## Nb10Zn2C7 [Pm]
r²SCAN results
formation enthalpy: -0.56 eV/atom